DFT results

SrBiGaO5 (No. 15) by r2SCAN shifted to the HSE06 gap -> zero-frequency electronic refractive index 2.00, electronic contribution to the dielectric constant 4.01, optical constant n at 589 nm 2.10, Δn (long-wavelength limit) 0.032, birefringence at 589 nm 0.053, direct absorption onset at α = 1 μm⁻¹ 2.87 eV
Mg5CoO6 (No. 12) by r2SCAN+U shifted to the HSE06 gap -> zero-frequency electronic refractive index 1.75, electronic contribution to the dielectric constant 3.06, optical constant n at 589 nm 1.77, Δn (long-wavelength limit) 0.003, birefringence at 589 nm 0.003, Abbe no. 56
NaPu(HF2)2F2 (P21/c) by r2SCAN shifted to the HSE06 gap -> zero-frequency electronic refractive index 1.44, electronic contribution to the dielectric constant 2.06, optical constant n at 589 nm 1.44, Δn (long-wavelength limit) 0.049, birefringence at 589 nm 0.049, Abbe no. 84
K2BiInBr6 (No. 146) by r2SCAN shifted to the HSE06 gap + SOC -> zero-frequency electronic refractive index 2.22, electronic contribution to the dielectric constant 4.94, optical constant n at 589 nm 2.46, Δn (long-wavelength limit) 0.009, birefringence at 589 nm 0.105, direct absorption onset at α = 1 μm⁻¹ 1.27 eV
Bi2MgZrO6 (No. 146) by r2SCAN shifted to the HSE06 gap -> zero-frequency electronic refractive index 2.26, electronic contribution to the dielectric constant 5.11, optical constant n at 589 nm 2.34, Δn (long-wavelength limit) 0.048, birefringence at 589 nm 0.060, Abbe no. 22
C9H8N2 (Pc) by r2SCAN+rVV10 shifted to the HSE06 gap -> zero-frequency electronic refractive index 1.78, electronic contribution to the dielectric constant 3.17, optical constant n at 589 nm 1.84, Δn (long-wavelength limit) 0.292, birefringence at 589 nm 0.341, Abbe no. 17
FrBi4F13 (No. 82) by r2SCAN shifted to the HSE06 gap -> zero-frequency electronic refractive index 1.73, electronic contribution to the dielectric constant 3.01, optical constant n at 589 nm 1.76, Δn (long-wavelength limit) 0.007, birefringence at 589 nm 0.006, Abbe no. 46
RbAlW2O8 (No. 164) by r2SCAN shifted to the HSE06 gap -> zero-frequency electronic refractive index 1.76, electronic contribution to the dielectric constant 3.09, optical constant n at 589 nm 1.79, Δn (long-wavelength limit) 0.043, birefringence at 589 nm 0.045, Abbe no. 40
TlRu(HF2)F4 (No. 1) by r2SCAN shifted to the HSE06 gap -> zero-frequency electronic refractive index 1.67, electronic contribution to the dielectric constant 2.78, optical constant n at 589 nm 1.70, Δn (long-wavelength limit) 0.133, birefringence at 589 nm 0.150, direct absorption onset at α = 1 μm⁻¹ 3.64 eV
KZnFeF6 (No. 74) by r2SCAN+U shifted to the HSE06 gap -> zero-frequency electronic refractive index 1.45, electronic contribution to the dielectric constant 2.10, optical constant n at 589 nm 1.46, Δn (long-wavelength limit) 0.013, birefringence at 589 nm 0.014, Abbe no. 48
Na2CeAs2 (No. 164) by r2SCAN+rVV10 shifted to the HSE06 gap -> zero-frequency electronic refractive index 3.18, electronic contribution to the dielectric constant 10.1, optical constant n at 589 nm 3.89, Δn (long-wavelength limit) 0.582, birefringence at 589 nm 0.683, direct absorption onset at α = 1 μm⁻¹ 1.62 eV
Ca4SbAsO (No. 107) by r2SCAN shifted to the HSE06 gap -> zero-frequency electronic refractive index 2.66, electronic contribution to the dielectric constant 7.09, optical constant n at 589 nm 3.16, Δn (long-wavelength limit) 0.052, birefringence at 589 nm 0.324, direct absorption onset at α = 1 μm⁻¹ 2.05 eV
Mg2CdSb2 (No. 156) by r2SCAN+rVV10 shifted to the HSE06 gap -> zero-frequency electronic refractive index 3.82, electronic contribution to the dielectric constant 14.6, optical constant n at 589 nm 4.76, Δn (long-wavelength limit) 0.271, birefringence at 589 nm 0.408, direct absorption onset at α = 1 μm⁻¹ 1.38 eV
C10H12CuN4O4 (No. 14) by r2SCAN+rVV10 shifted to the HSE06 gap -> zero-frequency electronic refractive index 1.65, electronic contribution to the dielectric constant 2.71, optical constant n at 589 nm 1.67, Δn (long-wavelength limit) 0.156, birefringence at 589 nm 0.167, Abbe no. 45
MoO(PO4) (No. 85) by r2SCAN+U+rVV10 shifted to the HSE06 gap -> zero-frequency electronic refractive index 2.05, electronic contribution to the dielectric constant 4.19, optical constant n at 589 nm 2.12, Δn (long-wavelength limit) 0.127, birefringence at 589 nm 0.118, Abbe no. 14
NH4NaSO4·2H2O (No. 19) by r2SCAN+rVV10 shifted to the HSE06 gap -> zero-frequency electronic refractive index 1.48, electronic contribution to the dielectric constant 2.19, optical constant n at 589 nm 1.49, Δn (long-wavelength limit) 0.032, birefringence at 589 nm 0.032, Abbe no. 85; vs measured: refractive index = 1.453 (lecontite, at 589 nm, greatest principal value)